First-principles data

Compound & Space group & System & Functional & Voigt–Reuss–Hill shear modulus [GPa] & E_Hill [GPa] & Maximum phonon frequency at Γ (simulation cell) [cm-1] & ν (Hill average) & Longitudinal sound speed in the polycrystalline material [km s⁻¹] & Transverse sound velocity vt of the polycrystalline aggregate [km s⁻¹] \\
\hline
Cd3Hg3S4Se2 & P1, no. 1 & SL with (m, n) = (1, 1) & PET-MAD-S 1.6 (machine-learned potential) & 13.47 & 37.29 & 276.9 & 0.384 & 3.365 & 1.462 \\
ordered Nb2Se1.5S1.5 & Pm, no. 6 & SL with (m, n) = (1, 1) & PET-MAD-S 1.6 (machine-learned potential) & 39.34 & 100.6 & 397.3 & 0.279 & 4.633 & 2.564 \\